First-principles data

At the r²SCAN+U+rVV10 level, Rb2CaVCl6 (Fm-3m) shows a net spin moment of 0.00 μB/atom.